Computed values

compound, space group, case, method, remark, lowest optical phonon frequency at Γ (imaginary shown as negative) [cm-1]
CrN2Zr, "P-3m1, No. 164", -, MACE-MPA-0 (machine-learned potential), not the ground state, 114.8
ordered In0.5Al0.5P, "R3m, No. 160", constrained to the GaAlP2 lattice, GGA-PBEsol, -, 47.98
lonsdaleite elemental silicon, -, +2.4% [0001] uniaxial strain, LDA, -, 104.8
Au7Pt, "Fm-3m, No. 225", -, EAM (force field), -, 46.36